First-principles data

compound, system, functional, remark, "E_form at the most stable site (OH beside 2 trapped e⁻, q = -1) [eV]"
interstitial hydrogen in low-density amorphous InGaZnO₄ (5.24 g/cm³), "168-atom supercell, sample 7, E_F at the CBM, referenced to ½H₂", HSE06 (relaxed in HSE06), a learned potential made the glass; not checked against measurements; includes a lasting rearrangement of the glass, -0.93